At the PBEsol ΔSCF on r2SCAN+rVV10 geometries level, an F atom (bonded to Al of the surface) of the adsorbed product of the step MoF6 → MoF5* + F* on bare α-Al2O3(0001) (coverage 0.73 per nm²) (remark: its lab check passed, but had no case like this; the product may have lower forms) shows an E_B(F 1s) (adsorbate-free surface E_vac = 0, calibrated to one experimental line) of 689.04 eV. According to optB88-vdW//rev-vdW-DF2, MoCl5 adsorbed on Mo(110) already carrying 10.7 Si adatoms per square nanometre (in-plane cell area 1.12 nm²) (remark: the same calculation in rev-vdW-DF2 missed its lab check on clean surfaces; an adsorbed state may be short-lived; it may split as it lands) has an E_ad (negative = bound) of -2.57 eV and an E_ads − E_ads(clean surface), positive if weaker of 3.60 eV. According to B2GP-PLYP-D3(BJ)//ωB97X-D3(BJ), the gas-phase dissociative electron attachment e⁻ + AlMe2(NiPr2) → AlMe2⁻ + NiPr2 (remark: not checked against measurements) has a 0 K thermochemical limit for the reaction of 3.19 eV. According to r2SCAN, Ni at the Σ3 (112)[1-10] symmetric tilt grain boundary in fcc Cu (one solute atom per 0.63 nm²) (remark: not checked against measurements) has a segregation energy to the free surface, referenced to a substitutional solute in bulk Cu, most favourable site on either fracture surface (negative favours segregation) of -0.01 eV. At the r2SCAN+rVV10//rev-vdW-DF2 level, the reaction SiHF3* → SiHF2* + F* on Ir(111) (remark: not checked against measurements) shows a ΔE of reaction with adsorbates at infinite separation of 0.54 eV. According to r2SCAN+rVV10 with HSE06 band edges, a substitutional In impurity at the Ge site in cristobalite-like germanium diselenide [I-42d] (μ_i = μ_i(pure element) for every species) (remark: not checked against measurements) has a defect formation energy E^f for a mid-gap Fermi level of -0.53 eV and a thermodynamically stable charge state at E_F = E_VBM + E_g/2 of -1 e. At the r2SCAN level, an O atom (bonded to 1 In and 2 Zn; 3.31 Å from the defect) at interstitial H (charge -1; as a hydroxyl; nearest metals Ga at 2.5 Å, Zn at 2.7 Å, In at 2.8 Å, Ga at 3.4 Å and Zn at 3.6 Å) in a-InGaZnO (In:Ga:Zn = 1:1:4) (remark: not checked against measurements; a learned potential made the glass; metals trap two of the electrons, and in HSE06 such forms are almost never as stable as charge +1; includes a lasting rearrangement of the glass; without the cell's charged background, about 0.2 eV higher per unit of positive charge; with the core hole its sign may differ) shows an initial-state O 1s binding energy relative to the average for oxygen in the defect-free film of -0.48 eV and a change in the atom's initial-state O 1s binding energy on introducing the defect of 0.07 eV. According to transition-state theory on rev-vdW-DF2//r2SCAN+rVV10, tetrakis(tert-butoxo)hafnium adsorbed on a full inhibitor layer of butanethiol (bound by BuSH → C4H9* + S* + ½ H2; 2.7 per nm²) on bare W(110) (1.48 nm² cell, gas at 10 Pa) (remark: not checked against measurements; the inhibitors move aside, over an unknown barrier; with estimated vibrations) has a log10 of the equilibrium fractional coverage of the molecular (non-dissociated) precursor state at 250 °C, ignoring its reactions of -10.2. At the scalar-relativistic ωB97M-V level, the isolated neutral K–Ir diatomic system (lowest-lying state found, central collision (b = 0), energy in the centre-of-mass frame) (remark: not checked against measurements; lacks spin-orbit coupling, which matters here) shows a r_min(E = 1 eV) of 1.924 Å, a r_min(E = 3 eV) of 1.762 Å, a r_min(E = 10 eV) of 1.549 Å, a r_min(E = 30 eV) of 1.331 Å and a r_min(E = 100 eV) of 1.072 Å. At the binary-encounter-Bethe (BEB) theory on Hartree-Fock orbitals with an ωB97M-V threshold level, gaseous NMe2 (name: dimethylaminyl radical) (remark: not checked against measurements; its ionization threshold is unsure) shows a total ionisation cross section σ_ion for 70 eV electrons of 7.40 Å², a total ionisation cross section σ_ion for 100 eV electrons of 7.31 Å², a total ionisation cross section σ_ion for 200 eV electrons of 5.90 Å², a total ionisation cross section σ_ion for 500 eV electrons of 3.49 Å² and a total ionisation cross section σ_ion for 1000 eV electrons of 2.12 Å². At the scalar-relativistic ωB97M-V level, the isolated neutral He–Bi diatomic system (pair energy minus the sum of the isolated-atom energies, lowest state found) (remark: not checked against measurements; lacks spin-orbit coupling, which matters here) shows a V(r = 2 Å) of 1.545 eV, a V(r = 2.2 Å) of 0.873 eV, a V(r = 2.4 Å) of 0.492 eV, a V(r = 2.6 Å) of 0.276 eV, a V(r = 2.8 Å) of 0.155 eV and a V(r = 3 Å) of 0.086 eV. At the HSE06//r2SCAN+rVV10 level, the removal of one surface atom as HfF4(g) on HF/a-HfO2 (coverage 7.5 nm⁻², clean starting surface) (surface area of 1.20 nm² per cell) (remark: not checked against measurements; a rebuilt layer, which a real surface needn't reach; an upper bound; one patch of a glass that a learned potential made) shows a lowest removal energy found among the sites, with any ligands supplied by the surface of 3.01 eV. At the HSE06 level, H_i near the m-HfO2(001)/a-SiO2 interface (1.6 Å into the amorphous SiO2 from interface 1, bonded to 1 O at charge +1, bonded to 1 Si at charge -1, Fermi level at the VBM of monoclinic HfO2, against H2 molecules) (remark: one site in one model; not checked against measurements) shows a defect formation energy in charge state +1 of -4.10 eV. At the HSE06 level, a substitutional Ta impurity at the B site in hexagonal boron nitride (remark: spin-orbit coupling matters here, and is left out; less sure for a partly filled d or f shell; the host's gap may be too narrow) shows a (-/2-) thermodynamic transition level above the valence band edge of 5.17 eV and a (-/2-) thermodynamic transition level below the conduction band edge of 0.34 eV. According to harmonic transition-state theory on optB88-vdW//rev-vdW-DF2, scission of surface-bound SiICH2CHCH2 into surface-bound CH2CHCH2 and SiI on the Ni/Si termination of NiSi(111) (remark: the same calculation in rev-vdW-DF2 missed its lab check on barriers) has a log10(k_rev/s⁻¹) at 300 °C, per site at unit coverages of 0.2. At the RPBE-D3//r2SCAN+rVV10 level, acetic acid adsorbed on Ge(100)-(2×1), with one OH and one H on each dimer, and every OH on the same side of the row (coverage 0.78 × 10¹⁴ cm⁻², molecular state) (remark: not checked against measurements) shows an energy of adsorption, negative when adsorption is favorable of -0.72 eV. At the ωB97X-V level, the post-reactive complex for MoF5 + Al(CH3)3 → Mo(CH3)F4 + Al(CH3)2F (ligand exchange, gas phase) (S = 1/2) shows a separation of the aluminum and fluorine atoms between which the reaction forms a bond of 1.79 Å and an Al-F Mayer bond order (bond formed by the reaction) of 0.62. At the PBEsol ΔSCF on r2SCAN geometries level, Pd on Zr's site in monoclinic ZrO2 [P21/c] (charge 0, atom: O with 3 Zr at 2.07 to 2.13 Å, 2.9 Å from the defect) (remark: such values missed their lab check) shows an O 1s core-level shift relative to the same site in the perfect crystal of -0.63 eV and a ΔE_B(O 1s) relative to the perfect-crystal O site average of -0.40 eV. At the r2SCAN+rVV10 level, a short-circuited TiN(111)/Al0.67Sc0.33N(0001)/TiN(111) capacitor with a wurtzite film and Ti-terminated electrodes (16-cation-plane alloy slab with ordered zigzag chains of the minor cation, TiN in the NaCl structure epitaxially strained to the slab, atomically abrupt contacts, no domain walls) (remark: not checked against measurements; the electrode is strained by up to 5.6%) shows an internal electric field along the film normal (positive along the polarization) of 3.0 MV/cm. At the rev-vdW-DF2 level, the reaction Ru(Me-amd)2(CO)2* + H* → Ru(Me-amd)(CO)2* + HMe-amd* on Ru(10-15) (HMe-amd: N,N'-dimethylacetamidine, Me-amd: N,N'-dimethylacetamidinate) (remark: this method puts whole depositions too far uphill) shows a ΔE of reaction with adsorbates at infinite separation of -1.15 eV. At the DD-PBE0 level, V_O in amorphous In-Ga-Zn-O (In:Ga:Zn = 3:2:1 at. ratio) (realization no. 1 of the 174-atom cell) (remark: a learned potential made the glass; not checked against measurements; the highest saddle's energy is only estimated) shows a percolation threshold energy for long-range hopping above the most stable site, charge state +2 of 1.56 eV. According to LC-ωPBE-D3(BJ)/SMD//B3LYP-D4, the reaction HF + Sn(OH)3(OIn(OH)2(H2O)) → InF(OH)2(H2O) + Sn(OH)4 in aqueous solution (1 M in pure H2O, no dissociation, no explicit solvent waters) (remark: checked against only a few measurements; the continuum hydrates HF too weakly) has a Gibbs free energy of reaction at 25 °C of -44.3 kJ/mol. According to PBE0-D3(BJ), gaseous In(SiH3)3 has a total dipole moment of 0.05 D, a highest occupied molecular orbital eigenvalue, ε_HOMO of -7.05 eV, a theoretical HOMO-LUMO energy gap of 4.51 eV, an E_ZPVE of 188.9 kJ/mol, a molar entropy under standard conditions of pressure, 298 K of 435 J/(mol K) and a harmonic frequency of the strongest IR band of 829 1/cm. At the HSE06-D3//r2SCAN+rVV10 level, BuSH adsorbed on β-Si3N4(0001) with 6.0 NH2 and 6.0 NH per nm² (coverage 0.67 per nm², intact) (remark: not checked against measurements) shows an energy of adsorption, negative when adsorption is favorable of -0.56 eV. At the optB88-vdW//rev-vdW-DF2 level, the reaction Rh(C2H4)2(acac)(g) + 3/4 chd(g) → Rh(s) + 5/4 C6H6(g) + 2 C2H4(g) + 2 CO(g) + 11/4 H2(g) (acac: acetylacetonate, chd: 1,3-cyclohexadiene) (remark: this method missed its lab check, putting depositions too far uphill) shows a ΔE_rxn (electronic) of 3.02 eV, a reaction Gibbs energy at 200 °C with all gaseous species at partial pressures of 1 bar of -1.94 eV, a reaction Gibbs energy at 300 °C with all gaseous species at partial pressures of 1 bar of -2.81 eV and a reaction Gibbs energy at 400 °C with all gaseous species at partial pressures of 1 bar of -3.67 eV. At the LAK with a full core hole on r2SCAN geometries level, the mean spectrum of 32 random O atoms in amorphous InGaZnO4 quenched at 3 K/ps (no defects, spectrum broadened by 1 eV and calibrated in energy to the experimental ZnO peak) (remark: such values missed their lab check; a learned potential made the glass) shows a photon energy at which the O K-edge absorption cross section first reaches 0.25 Mb of 532.07 eV, an O K-edge XAS intensity-weighted average energy (IWAE, 528–548 eV) of 538.48 eV and a photon energy hν of the single maximum in the O K-edge photoabsorption cross-section of 534.3 eV. At the ωB97M-V//ωB97X-D3(BJ) level, gaseous SnBrI (name: bromoiodotin) shows an I 5p component of the MO emptied upon vertical ionization of 44 %, a Br 4p component of the MO emptied upon vertical ionization of 19 %, a Sn 5s component of the MO emptied upon vertical ionization of 18 %, a Sn 5p component of the MO emptied upon vertical ionization of 16 % and an RMS radius of the vertically ionized orbital of 2.4 Å. At the PBEsol level, w-GaN with 25% Sc on the cation sublattice, ordered as complete columns parallel to c (σ = 0, Ga36Sc12N48 cell, uniform +P → layered hexagonal → −P switching) (remark: the same calculation in r2SCAN+rVV10 missed its lab check; real films switch at far lower fields) shows an intrinsic coercive field from max. dE/dP along the path, forward switching of 27.0 MV/cm and an E_c (intrinsic, max. path slope, backward) of 27.1 MV/cm. At the transition-state theory on r2SCAN+rVV10 level, an isolated In adatom on the bare InP(110) surface (remark: this method missed its lab check on barriers) shows a hopping rate per path in the second easiest direction at 25 °C of 1300 s⁻¹, a hopping rate per path in the second easiest direction at 100 °C of 85000 s⁻¹, a hopping rate per path in the second easiest direction at 250 °C of 1e+07 s⁻¹ and a hopping rate per path in the second easiest direction at 400 °C of 1.5e+08 s⁻¹. According to unimolecular rate theory on CCSD(T)//PBE0-D3(BJ), gaseous SiCl2I2 (10 Pa partial pressure, N2 buffer gas at 100 Pa) (remark: the same calculation in ωB97M-V missed its lab check on main-group rates) has a decadic logarithm of the maximum total rate coefficient for single-step unimolecular decomposition in s⁻¹ at 100 °C of -24.0, a decadic logarithm of the maximum total rate coefficient for single-step unimolecular decomposition in s⁻¹ at 200 °C of -15.9, a decadic logarithm of the maximum total rate coefficient for single-step unimolecular decomposition in s⁻¹ at 300 °C of -10.8, a decadic logarithm of the maximum total rate coefficient for single-step unimolecular decomposition in s⁻¹ at 400 °C of -7.3 and a temperature at which the upper bound on the total single-step unimolecular decomposition rate constant reaches 0.01 s⁻¹ of 660 °C. At the HSE06 ΔSCF on r2SCAN geometries level, an In atom (with a share of the trapped electrons; neighbours O at 2.13, 2.16 and 2.19 Å; nearest metal In at 3.18 Å; 2.95 Å from the defect) at interstitial H (charge -1; as a hydroxyl; nearest metals In at 2.9 Å, In at 2.9 Å, In at 2.9 Å, In at 3.0 Å and In at 3.0 Å) in amorphous In2O3 (remark: not checked against measurements; a learned potential made the glass; it may ionize in a larger cell; metals trap two of the electrons, and in HSE06 such forms are almost never as stable as charge +1; includes a lasting rearrangement of the glass; without the cell's charged background, about 0.2 eV higher per unit of positive charge) shows an E_B(In 3d) − ⟨E_B(In 3d, defect-free film)⟩ of -0.65 eV. At the DD-RSH-CAM level, a substitutional La impurity at the Al site in YAl3N4 [Cm] (alloy with ordered site occupancy, 2a crystallographic site with 4 adjacent nitrogen atoms, 1.96 Å away on average) (remark: less sure for a partly filled d or f shell; a charge may not be stable; the carriers may be the host's own) shows a (0/3-) thermodynamic transition level above the valence band edge of 4.12 eV and a (0/3-) thermodynamic transition level below the conduction band edge of 0.15 eV.